Simulation summary

| Crystal | Theory | Ev(film) - Ev(substrate) [eV] | Ec(film) - Ec(substrate) [eV] |
|---|---|---|---|
| c-BN(100) on top of orthorhombic PdS2(001) | r2SCAN+rVV10 with HSE06 band edges | -0.793 | 4.09 |
| rhombohedral GaF3(11-20) on top of monoclinic ZrO2(110) | r2SCAN+rVV10 with HSE06 band edges | -2.97 | -0.409 |
| half-Heusler NbFeSb(110) on top of cubic HfO2(110) | r2SCAN+rVV10 with HSE06 band edges | 3.25 | -0.928 |
| cubic LaP(100) on top of cubic GaAs(110) | r2SCAN+rVV10 with HSE06 band edges | 0.309 | -0.922 |
| cubic InSb(110) on top of chalcopyrite AgInTe2(110) | r2SCAN+rVV10 with HSE06 band edges | 0.445 | -0.263 |
| cubic SrN2O6(100) on top of ferroelectric orthorhombic HfO2(100) | r2SCAN+rVV10 with HSE06 band edges | -0.955 | -1.21 |
| monoclinic LaTaO4(100) on top of rhombohedral BiAlO3(11-20) | r2SCAN+rVV10 with HSE06 band edges | -0.828 | 0.491 |
| Fm-3m CaSe(100) on F-43m YNiBi(100) | r2SCAN+rVV10 with HSE06 band edges | -2.30 | 0.325 |
| grossite CaAl4O7(100) on top of TiO2(101) [P42/mnm] | r2SCAN+rVV10 with HSE06 band edges | -0.513 | 1.99 |
| orthorhombic AgCuS(110) on top of tetragonal CuInSe2(110), fit 2 | r2SCAN+rVV10 with HSE06 band edges | 0.791 | 1.18 |
| cubic GaSb(100) on top of MoSi2-type OsAl2(001) | r2SCAN+rVV10 with HSE06 band edges | 0.615 | 0.195 |
| wolframite InNbO4(11-1) on top of orthorhombic CaBr2(100) | r2SCAN+rVV10 with HSE06 band edges | -1.20 | -2.21 |